First-principles data

With vdW-DF2, we obtain for V_Sb⁰ (site 4 of 4) in ordered In0.875Al0.125Sb (#38) (32-atom simulation cell, with respect to the elemental phases) (remark: doubtful: it includes the strain energy of another functional's geometry) a formation energy of 1.25 eV.

Calculations on V_Th⁰ (next to 3 N and 1 O) in Th2NAsO (#156) (30-atom simulation cell, with respect to the elemental phases) with PBEsol yield a formation energy of 10.05 eV.

In experiments on undoped In2S3 (β, I41/amd), the band gap is 2.0 eV (direct). With HSE06, we obtain for P_S (site 1 of 3) in In2S3 (#2) (substitution level 1/18) (remark: doubtful: the run may have ended in a false, metastable or unconverged electronic or spin state) a calculated widest gap near the Fermi level of 1.550 eV, a calculated gap between filled and empty levels of 0.000 eV, a net spin moment of the cell of 0.000 μB and a largest spin moment on one atom of 0.000 μB.

With PBEsol, we obtain for Si_Ga (site 2 of 3) in ordered In0.5Ga0.5N (#6) (substitution level 1/6) a substitution energy of -0.81 eV.

With PBEsol, we obtain for Sc4CuAg3O8 (Imm2) a calculated band gap of 1.95 eV.

With r²SCAN, we obtain for the (10-10) surface of MgZrSb2 (P-3m1) (10.6 Å film) a surface energy of 0.81 J/m².

With r²SCAN, we obtain for HgCu2SiSeTe3(010) surface (#8) (8.5 Å thick layer) (remark: doubtful: the cells may differ in a second way, such as a distortion that only some of them made, so their differences needn't come from the stated change) an ionization energy of 5.41 eV.

With r²SCAN, we obtain for V_Ge⁰ in MnGeO3 (#63) (supercell of 30 atoms) (remark: not the ground state) a net spin moment of the cell of 26 μB and a largest spin moment on one atom of 4.549 μB.

With r2SCAN+rVV10, we obtain for the (110) surface of Ta5Mo4Ni (P4/mmm) (9.0 Å film) a work function of 4.78 eV.

Calculations on Zr_In (4-fold site) in ordered In1.5Al0.5Se3 (#8) (substitution level 1/12) with HSE06+D3(BJ) (remark: doubtful) yield a net spin moment of the cell of 0.000 μB and a largest spin moment on one atom of 0.000 μB.

With PBEsol, we obtain for a (0001) slab of Au3Mn (approximately 9 Å thick, with Cu on the outermost Au sites) a work function of 4.39 eV.

With EAM (force field), we obtain for Au2CuNi8 (#12) a volume of 12.0 Å³ per atom.

Calculations on Ga_C⁰ in GaTi4C2 (#63) (42-atom simulation cell, with respect to the elemental phases) with r2SCAN+SOC (remark: doubtful: it includes the strain energy of another functional's geometry) yield a formation energy of 3.95 eV.

With HSE06, we obtain for La2PTe(11-20) surface (#160) (8.5 Å thick layer) a calculated band gap of 0.00 eV.

Calculations on Ni2Pd2Pt4Fe11Mn (#107) with PET-OMat-S (machine-learned potential) yield a formation energy of -0.07 eV per atom.

Calculations on Ge_In in SnIn2Zr5 (#140) (substitution level 1/8) with SG4 (remark: doubtful: it includes the strain energy of another functional's geometry) yield a substitution energy of -1.72 eV.

Calculations on V_Ti⁰ (site 3 of 3) in In6Ti5 (#71) (33-atom supercell, Ti-rich conditions) with PBEsol yield a formation energy of 1.54 eV.

With SCAN+rVV10, we obtain for the (001) surface of NaMoF6 (Fm-3m) (12.5 Å film) (remark: doubtful: the run may have ended in a false, metastable or unconverged electronic or spin state) a work function of 6.10 eV.

With r²SCAN, we obtain for Ir substituting for Co (site 1 of 3) in Co3Cu2Al2 (R3m) (16.7% Ir) a lattice constant a of 2.651 Å, a lattice constant c of 43.29 Å, a mean distance from the doped site to its 12 nearest neighbours of 2.633 Å and a change in volume per atom of 2.793 %.

Calculations on ScSbO4 (#15) with r²SCAN yield a lattice constant a of 6.745 Å, a lattice constant b of 10.66 Å and a lattice constant c of 4.924 Å.

Calculations on Hg2CdSeTe2(100) surface (#44) (9.0 Å thick layer) with HISS+SOC yield an electron affinity of 4.24 eV.

Calculations on Pb_Bi in BiAuPdPt (#216) (substitution level 1/8) with r²SCAN yield a substitution energy of -0.16 eV.

With SevenNet-0 (machine-learned potential), we obtain for V_Ga⁰ (site 1 of 3) in AlGa4Au3Ca2 (#115) (30-atom simulation cell, with respect to the elemental phases) a formation energy of 0.69 eV.

Calculations on Hf_Pt⁰ in Pt3Hf5 (#193) (supercell of 32 atoms) with MS-PBEl yield a density of states within about 0.4 eV of the Fermi level of 0.854 states/eV per atom.

Calculations on ordered Ag2Al0.5Ga0.5 (#26) with PBEsol yield a density of states within about 0.4 eV of the Fermi level of 0.249 states/eV per atom.

Calculations on Cd_In in BiInTe2 (#160) (substitution level 1/7) with revTPSS (remark: doubtful: it includes the strain energy of another functional's geometry) yield a substitution energy of 0.37 eV.

With TM, we obtain for SnHgNa2Se4(100) surface (#82) (16.8 Å thick layer) an ionization energy of 5.65 eV.

With PBEsol, we obtain for S_i⁰ in ordered Rb0.5K0.5SbS2 (#5) (32-atom simulation cell, with respect to the elemental phases) a formation energy of 0.61 eV.

Calculations on the (010) surface of Ti7Rh (Immm) (11.2 Å film) with r²SCAN yield a surface energy of 2.02 J/m².

Calculations on V_Sc⁰ (site 3 of 3) in Zn4CuSc5 (#123) (40-atom simulation cell, with respect to the elemental phases) with PET-OMAD-S (machine-learned potential) yield a formation energy of 1.99 eV.

Calculations on In5Rh2Ba(010) surface (#71) (7.8 Å thick layer) with r²SCAN yield a surface energy of 0.88 J/m².

Calculations on Ni2Co3 (#166) with PBEsol+DMFT yield a largest lasting moment of a d shell in the paramagnet of 0.756 μB, a largest instantaneous moment of a d shell of 1.615 μB and a mass enhancement of the quasiparticles of 2.107.